Cohesive energy: theory against experiment

ZnI2 (P-3m1): calculated: r²SCAN+rVV10 2.1 eV/atom | lab: 132 kcal/mol, or 1.908 eV per atom (CdI2 type)
AlBr3 (P21/c): calculated: RPA, on the r²SCAN+rVV10 structure 3 eV/atom; diffusion Monte Carlo, on the r²SCAN+rVV10 structure 3.21 eV/atom; DFT (r2SCAN) 3.15 eV/atom; r²SCAN+rVV10 3.27 eV/atom | lab: 2.95 eV per atom (heats of formation); 262 kcal/mol, or 2.84 eV per atom (298 K)
rutile CrO2 (P42/mnm): calculated: r²SCAN+rVV10 5.39 eV/atom; DFT (r2SCAN) 5.24 eV/atom; DFT-PBE 5.36 eV/atom | lab: 5.16 eV per atom
rutile NiF2 (P42/mnm): calculated: r²SCAN+rVV10 4.5 eV/atom; RPA, on the r²SCAN+U structure 4.03 eV/atom; DFT-PBE 4.07 eV/atom; DFT (r2SCAN) 4.39 eV/atom | lab: 4.26 eV per atom (heats of formation)
cuprite Cu2O: calculated: r²SCAN+rVV10 4.19 eV/atom; DFT (r2SCAN) 4.03 eV/atom; the RPA on formation and cohesion (on PBEsol's orbitals) 3.46 eV/atom; DFT-PBE 3.78 eV/atom; the RPA on formation and cohesion (on PBE's orbitals) 3.48 eV/atom | lab: 1094.4 kJ/mol, or 3.7809 eV per atom (298 K); 3.8 eV per atom (heat of atomization of crystalline solid)
cotunnite-type SnCl2: calculated: diffusion Monte Carlo, on the r²SCAN+rVV10 structure 3.11 eV/atom; RPA, on the r²SCAN+rVV10 structure 3 eV/atom; AFQMC, on the r²SCAN+rVV10 structure 3.26 eV/atom; r²SCAN+rVV10 3.25 eV/atom; DFT (r2SCAN) 3.07 eV/atom | lab: 870.6 kJ/mol, or 3.008 eV per atom (enthalpy of atomisation at 298.15 K)
1T-TiSe2 (P-3m1): calculated: r²SCAN+rVV10 4.74 eV/atom; DFT (r2SCAN) 4.54 eV/atom | lab: 4.49 eV per atom (heats of formation)
AsI3 (R-3): calculated: RPA, on the r²SCAN+rVV10 structure 1.78 eV/atom; AFQMC, on the r²SCAN+rVV10 structure 2.01 eV/atom; DFT (r2SCAN) 1.86 eV/atom; r²SCAN+rVV10 2.05 eV/atom; diffusion Monte Carlo, on the r²SCAN+rVV10 structure 1.84 eV/atom | lab: 1.76 eV per atom (heats of formation)
α-Bi2Se3: calculated: r²SCAN+rVV10 3.08 eV/atom; RPA, on the r²SCAN+rVV10 structure 2.84 eV/atom; diffusion Monte Carlo, on the r²SCAN+rVV10 structure 2.88 eV/atom; DFT-PBE 2.98 eV/atom; AFQMC, on the r²SCAN+rVV10 structure 3.04 eV/atom; DFT (r2SCAN) 2.86 eV/atom | lab: 2.62 eV per atom (heats of formation)
fcc Cu: calculated: r²SCAN+rVV10 4.13 eV/atom; DFT (r2SCAN) 3.89 eV/atom; DFT-PBE 3.52 eV/atom | lab: 336 kJ/mol, or 3.48 eV per atom (0 K)
SnSe2 (P-3m1): calculated: DFT-PBE 3.15 eV/atom | lab: 3.03 eV per atom (heats of formation)
U (Cmcm): calculated: DFT (r2SCAN) 5.46 eV/atom | lab: 536 kJ/mol, or 5.56 eV per atom (enthalpy of atomisation); 533 kJ/mol, or 5.524 eV per atom (enthalpy of formation of the gas at 298 K); 126 kcal/mol, or 5.46 eV per atom (atomization enthalpy at 298 K); 533 kJ/mol, or 5.52 eV per atom (standard enthalpy of atomisation)